Calculations on Sb_Si at the a-Pt0.50Si0.50/Si contact (sample 2, plane 1, site 1, neighbours: 2 Pt, 2 Si) with HSE06 + SOC yield a segregation energy relative to the bulk of -1.01 eV and a ΔΦBn of -0.158 eV. With HSE06 + SOC, we obtain for the aluminum dopant on germanium site 17 (surrounded by 5 Ti, 1 Ge and 3 Si) in an amorphous Ti0.50(Si,Ge)0.50 contact layer on Si0.5Ge0.5 (wide sample 3) a segregation energy relative to the bulk of -0.65 eV and a ΔΦBn of 0.00817 eV. Calculations on Ga substituting for Ge in the amorphous layer at the Ti0.50(Si,Ge)0.50/Si0.5Ge0.5 interface (site 10, coordinated by 3 Ti, 1 Ge and 3 Si, sample 7) with PET-MAD (a learned potential, unrelaxed) yield a segregation energy relative to the bulk of -0.187 eV. With HSE06 + SOC, we obtain for B for Si in plane 1 (site 1, with 2 Ge and 2 Si as neighbours) at a contact of amorphous Ti0.50(Si,Ge)0.50 on Si0.5Ge0.5, sample 13 a segregation energy relative to the bulk of -0.696 eV and a ΔΦBn of 0.0753 eV. With HSE06 + SOC, we obtain for In_Si at the a-Hf0.50Si0.50/Si contact (sample 3, plane 2, site 1, neighbours: 1 Hf, 4 Si) a segregation energy relative to the bulk of -1.38 eV and a ΔΦBn of 0.213 eV. Calculations on a substitutional selenium dopant at the a-Ti0.50(Si,Ge)0.50-on-Si0.5Ge0.5 contact (wide sample 7, atomic layer 2, Si site 2, neighbouring atoms: 2 Ge and 2 Si) with r²SCAN (VASP, relaxed) yield a segregation energy relative to the bulk of -1.65 eV, a ΔΦBn of -0.196 eV and a ΔV (doped − undoped) of 7.86 Å³. Calculations on Sb_Si at the a-Ti0.50Si0.50/Si contact (sample 9, plane 2, site 4, neighbours: 2 Ti, 4 Si) with r²SCAN (VASP, relaxed, spin orbit: False) yield a segregation energy relative to the bulk of -0.966 eV, a ΔΦBn of 0.0825 eV and a ΔV (doped − undoped) of 7.67 Å³. With PET-MAD (a learned potential, unrelaxed), we obtain for Sn for Si in the film (site 9, with 7 Ti and 2 Si as neighbours) at a contact of amorphous Ti0.62Si0.38 on Si, sample 3 a segregation energy relative to the bulk of 0.874 eV.